{"formula": "zinc-blende GaAs", "sg": "F-43m", "case": "S on As's site next to Si on Ga's site, charge 0, atom: Si with 3 As at 2.44 to 2.45 Å and 1 S at 3.10 Å, part of the defect", "xc": "PBEsol ΔSCF on r²SCAN geometries", "remark": "such values missed their lab check; one k-point can split like atoms by about 0.3 eV; the frozen core may make Si's shifts 10 to 20% too large; less sure, as charge may have moved towards the hole", "core-level Si 2p binding-energy shift (relative to Si on Ga's site at charge +1) [eV]": -1.49}